Computed values

GaN, (H_i + N_i) complex, charge +1, spin 1/2, about C1 symmetry, nucleus: Ga with 4 N at 1.89 to 1.99 Å, 2.73 Å from the atom with the most spin by PBEsol on HSE06 geometries => ⁶⁹Ga nuclear quadrupole coupling eQV_zz/h 48.0 MHz, N↑ − N↓ in the atom's Voronoi cell 0.024 electrons
monoclinic Ga2O3, (F_O + Va_Ga) complex, charge +1, spin 3/2, on the Ga site with 4 O at a mean 1.84 Å and the O site with 3 Ga at a mean 1.91 Å, about Cs symmetry, nucleus: Ga with 6 O at 1.91 to 2.06 Å, 3.42 Å from the atom with the most spin, mean of 2 alike by DD-PBE0 on HSE06 geometries (remark: the ground state is unsure; the sign means little, as η is near 1) => ⁶⁹Ga nuclear quadrupole coupling eQV_zz/h 10.9 MHz
monoclinic indium gallium zinc oxide [P2/m], Tc at the Ga position, Ga and Zn ordered in rows, charge +2, spin 1, about Cs symmetry, nucleus: Ga with 4 O at 1.85 to 1.90 Å, 3.26 Å from the atom with the most spin by DD-PBE0 on HSE06 geometries => ⁶⁹Ga nuclear quadrupole coupling eQV_zz/h 9.55 MHz, N↑ − N↓ in the atom's Voronoi cell 0.006 electrons